According to r²SCAN+U, W3O8 (C2/m) has a density of 6.45 g/cm³ and an energy above competing phases of 99 meV/atom.

At the DFT (r2SCAN) level, Mn2Fe5 (P-1) (remark: not an altermagnet) shows a spin polarisation of a current along its best direction of 0.00 %, a largest altermagnetic splitting of 0.00 eV and a mean altermagnetic splitting of 0.000 eV.

At the DFT (r2SCAN) level, Mo3Co2BeC (Fd-3m) shows a formation energy of -0.10 eV per atom.

At the r²SCAN+U+rVV10 level, CoHfSnO6 (Pna2_1) shows a density of 7.79 g/cm³ and an energy above competing phases of 136 meV/atom.

According to DFT-PBEsol, Hg2CdSe2 (R-3m) has a magnetic moment of 0.00 μB per atom.

At the r²SCAN+rVV10 level, Ba3Mn2As2Te2 (R-3m) shows a formation energy of -1.38 eV per atom.

According to DFT (r2SCAN), Mo2SiO5 (R32) has a density of 5.27 g/cm³, an energy above competing phases of 38 meV/atom, a cohesive energy of 6.05 eV/atom and a states at Fermi level of 0.06 per eV per atom.

According to DFT (r2SCAN), FrPtTlSb2 (Cmcm) has a formation energy of -0.39 eV per atom.

At the the learned potential PET-MAD, at its own relaxed structure and not DFT's level, Sr2Zn2SiN4 (P212121) shows a volume in a learned potential, at its own relaxed structure of 17.35 Å³ per atom, a formation energy in a learned potential, at its own relaxed structures of -0.689 eV per atom and an energy above rivals in a learned potential, at its own relaxed structures of 178 meV per atom.

At the DFT (r2SCAN) level, Sr2Mg3S5 (P3) shows a volume of 22.0 Å³ per atom.

At the r²SCAN+rVV10 level, NiCoMnMo4B7N7SeS7Br3Cl3 (P-3) shows a largest atomic moment of 4.45 μB, a magnetisation of 0.00 T and a lead of parallel spins over the best other order of -4 meV per magnetic atom.

According to DFT (r2SCAN), Ca3AsP (Pnma) has a bulk modulus of 49 GPa.

At the hybrid DFT (HSE06) level, AlSi5B23 (P1) shows a calculated least direct gap of 2.11 eV.

According to r²SCAN+U, Ni2IrO5 (Cc) has a magnetic moment of 0.12 μB per atom.

According to DFT (r2SCAN), Mn3Pb (Cmcm) has a volume of 18.1 Å³ per atom.

According to r²SCAN+rVV10, ScZr2NbFe8 (P-4m2) has a density of 7.40 g/cm³, an energy above competing phases of 11 meV/atom, a cohesive energy of 5.35 eV/atom and a states at Fermi level of 0.64 per eV per atom.

At the spin-polarised G₀W₀@HSE06 level, LiCuO2 (R-3m) shows a margin from the conduction edge up to the lowest empty d level by G0W0 from HSE06 of 0.00 eV.

According to r²SCAN+rVV10, Bi4TeS5 (P2_1/c) has a density of 6.69 g/cm³, an energy above competing phases of 25 meV/atom and a cohesive energy of 3.21 eV/atom.

At the DFT (r2SCAN) level, Mg3W5Ag2 (P4/nmm) shows a formation energy of -0.06 eV per atom.

At the r²SCAN+U level, Lu2CuFeO5 (R3m) shows a bulk modulus of 160 GPa.

According to r²SCAN+U+rVV10, VSiF7 (C2/c) (remark: the magnetic order is undecided) has a magnetic moment of 0.22 μB per atom.

At the DFT (r2SCAN) level, LiCo2Si(210) surface (Fm-3m) (without spin polarization) shows a work function of 3.77 eV.

At the PBEsol+DMFT at 600 K with a fixed double counting, paramagnetic level, HfTiCr2Ge2 (P-62m) (double counting: fixed, bands: pbesol, kelvin: 600) shows a paramagnet's gap by DMFT of 0.0 eV, a mass enhancement by DMFT of 3.10, an electronic heat capacity coefficient γ by DMFT, per formula unit of 92.5 mJ/(mol K²), a lasting local moment by DMFT of 1.84 μB and an instantaneous local moment by DMFT of 2.69 μB.

According to DFT (r2SCAN), NiAs-type BaO (P63/mmc) has a volume of 20.5 Å³ per atom.

At the r²SCAN+rVV10 level, RaTe3 (P-42_1m) shows a calculated band gap of 1.16 eV.

According to DFT (r2SCAN), Sc2MnFeRu2(010) surface (Ama2) has a surface energy of 2.00 J/m².

According to DFT (r2SCAN), Ti4Co3Pd9 (P-3m1) has a magnetic moment of 0.19 μB per atom.

At the r²SCAN+rVV10 level, HfO(CO3) (P-62m) shows a formation energy of -2.49 eV per atom.

At the r²SCAN+DMFT at 600 K with a fixed double counting, paramagnetic level, Hg6TiV2S6 (R-3) (double counting: fixed, bands: r2scan, kelvin: 600) shows a paramagnet's gap by DMFT of 0.0 eV, a mass enhancement by DMFT of 1.49, an electronic heat capacity coefficient γ by DMFT, per formula unit of 49.3 mJ/(mol K²), a paramagnet's largest lasting local moment along one axis by DMFT of 0.80 μB and a largest instantaneous local moment along one axis by DMFT of 1.93 μB.

According to hybrid DFT (HSE06), K5SiP3 (P2_1/c) has a least direct HSE06 gap's slope with the logarithm of the volume of -5.05 eV.

At the DFT (r2SCAN) level, Hf3MnRuAlO (F-43m) shows a volume of 15.3 Å³ per atom.

At the DFT (r2SCAN) level, CsBiMoSe5 (P1) shows a formation energy of -0.70 eV per atom.